Calculations on TiRhPt$_{6}$ in P4/mmm, #123 with DFT (r2SCAN) yield a V$_{zz}$(Ti) of -0.81 ×10²¹ V/m², a (V$_{xx}$ − V$_{yy}$)/V$_{zz}$ at the Ti site of 0.00, a Ti NQCC (absolute value) of 4.82 MHz, a highest Ti NQR frequency of 1.03 MHz, a V$_{zz}$(Rh) of -1.29 ×10²¹ V/m² and a (V$_{xx}$ − V$_{yy}$)/V$_{zz}$ at the Rh site of 0.00.
Calculations on Hf2NbRh in P4/mmm with DFT (r2SCAN) yield a V$_{zz}$(Hf) of 2.57 ×10²¹ V/m², a (V$_{xx}$ − V$_{yy}$)/V$_{zz}$ at the Hf site of 0.00, a Hf NQCC (absolute value) of 210 MHz, a highest Hf NQR frequency of 44.9 MHz, a V$_{zz}$(Nb) of 8.55 ×10²¹ V/m² and a (V$_{xx}$ − V$_{yy}$)/V$_{zz}$ at the Nb site of 0.00.
Calculations on La$_{8}$RuSn$_{2}$ in C2/m, #12 with DFT (r2SCAN) yield a V$_{zz}$(Ru) of 13.0 ×10²¹ V/m², a (V$_{xx}$ − V$_{yy}$)/V$_{zz}$ at the Ru site of 0.98, a Ru NQCC (absolute value) of 145 MHz, a highest Ru NQR frequency of 38.4 MHz, a V$_{zz}$(Sn) of -5.38 ×10²¹ V/m² and a (V$_{xx}$ − V$_{yy}$)/V$_{zz}$ at the Sn site of 0.85.
With DFT (r2SCAN), we obtain for ScPt$_{2}$In$_{7}$ in I4/mmm, #139 a V$_{zz}$(Sc) of -1.01 ×10²¹ V/m², a (V$_{xx}$ − V$_{yy}$)/V$_{zz}$ at the Sc site of 0.00, a Sc NQCC (absolute value) of 5.37 MHz and a highest Sc NQR frequency of 1.15 MHz.